DFT (r2SCAN) gives an In-for-Pd substitution in La2Pd2O5 [P4_2/m, #84] (sublattice concentration 1/8) a net spin moment of the cell of 1 μB and a largest spin moment on one atom of 0.583 μB.
hybrid DFT (HSE06) predicts that Cr4GeC2As [P-6m2, #187] has a net magnetic moment of 1.18 μB per atom.
DFT (PBEsol) gives the (100) surface plane of MgPtIn [I4mm, #107] (film thickness 8.7 Å) a work function of 3.94 eV.
vdW-DF-cx+U+SOC predicts that a slab cut parallel to the (0001) plane of Y3Co2 (~12 Å thick, outermost Y replaced by La) has a density of states within about 0.2 eV of the Fermi level of 0.588 states/eV per atom.
N12 predicts that Sn4PtS10 [C2/m] has a mean electron effective mass of 0.62 electron masses.
hybrid DFT (HSE06) gives the (100) surface plane of VAlO3 [P2_1/m, #11] (film thickness 4.9 Å) (remark: not the ground state) a mean distance to the nearest neighbour of 1.780 Å, a distance between the film's outermost nuclei of 4.026 Å and a shortest distance between two atoms of 1.722 Å.
OFR2 predicts that Al3SbAs2 [Cmcm, #63] has a density of states within about 0.4 eV of the Fermi level of 0.295 states/eV per atom and an energy of mixing from AlAs and AlSb in the P63/mmc structure of 17.90 meV/atom.
DFT (PBEsol) predicts that a slab cut parallel to the (110) plane of MgRuGa (~14 Å thick) has a density of states within about 0.2 eV of the Fermi level of 0.601 states/eV per atom.
hybrid DFT (HSE06) predicts that the neutral F self-interstitial in TlTaF6 [R-3m, #166] (cell size N_atoms = 24) has a computed widest gap near the Fermi level of 3.614 eV, a computed gap between filled and empty levels of 1.541 eV, a net spin moment of the cell of 1 μB and a largest spin moment on one atom of 0.555 μB.
DFT (r2SCAN) gives an Al-for-Ga substitution in Pt2NiGa [P4/mmm, #123] (sublattice concentration 1/8) (remark: doubtful) a substitution energy of -1.63 eV.
hybrid DFT (HSE06) gives a neutral Cu vacancy (next to 7 Au, 4 Cu and 1 Pt) in PtAu5Cu6 [Immm, #71] (36-atom supercell, elemental reference states) (remark: doubtful: it includes the strain energy of another functional's geometry) a formation energy of 0.77 eV.
hybrid DFT (HSE06) predicts that a Cl-for-O substitution in Sc2AsO [R-3m, #166] (with 14.3% chlorine) has a density of states within about 0.4 eV of the Fermi level of 0.286 states/eV per atom.
hybrid DFT (HSE06) gives Ba3Pd2Ag7 [C2/m, #12] a density of states within about 0.4 eV of the Fermi level of 0.381 states/eV per atom.
r2SCANh predicts that a K-for-Rb substitution in RbBS3 [P2_1/c, #14] (sublattice concentration 1/8) has a computed widest gap near the Fermi level of 3.419 eV and a computed gap between filled and empty levels of 3.419 eV.
PET-OMat-S (machine-learned potential) gives Ba3SrIr8Cu2Sb6 [Fmm2, #42] a shear modulus (Hill average) of 36.92 GPa, a Young's modulus (Hill average) of 99.17 GPa, a highest zone-centre vibration of the computed cell of 197.9 cm⁻¹, an energy of mixing from Sr2Ir4CuSb3 and Ba2Ir4CuSb3 in the P-4m2 structure of 1.343 meV/atom, a Poisson's ratio (Hill average) of 0.343 and a longitudinal speed of sound in a polycrystal of 3.771 km/s.
hybrid DFT (HSE06) gives Al3N2P [I-4m2] a computed widest gap near the Fermi level of 0.907 eV and a computed gap between filled and empty levels of 0.907 eV.
vdW-DF2 gives the (110) surface plane of Zn3S2Se [Cmc2_1, #36] (film thickness 7.6 Å) (remark: doubtful: it includes the strain energy of another functional's geometry) a surface energy of 0.41 J/m².
DFT (r2SCAN) gives a neutral Rh-on-In antisite defect in IrRhIn2 [P4/mmm, #123] (32-atom supercell, elemental reference states) a formation energy of 1.47 eV.
DFT (LDA) gives the (101) surface of Fe2PtPdNi2 [P4/mmm] (5.1 Å film) a net magnetic moment of 1.35 μB per atom.
MACE-MPA-0 (machine-learned potential) gives a neutral C vacancy (site 3 of 3) in Hf6Zr2C3N5 [Cm, #8] (48-atom supercell, elemental reference states) a formation energy of 1.78 eV.
hybrid DFT (HSE06) predicts that the (110) surface of Hf2MnIr [P4/mmm] (9.0 Å film) (remark: doubtful) has a density of states within about 0.2 eV of the Fermi level of 0.250 states/eV per atom.
DFT (r2SCAN) predicts that the (111) surface plane of Ti6Ga2C [Fm-3m, #225] (film thickness 9.4 Å) has a net magnetic moment of 0.56 μB per atom.
DFT (PBEsol) predicts that HfNb2Mo [P4/mmm, #123] has a bulk modulus of 170 GPa.
Experimentally, HoIn3 (Pm-3m) has an ordered moment of 9 μB (for Ho, 4.2 K). BEEF-vdW predicts that HoIn3 [Pm-3m, #221] has a density of states within about 0.2 eV of the Fermi level of 2.189 states/eV per atom, a mean Fermi velocity of 2.032 10⁵ m/s, a spin polarisation near the Fermi level of -75.20 % and a largest spin moment on one atom of 3.490 μB.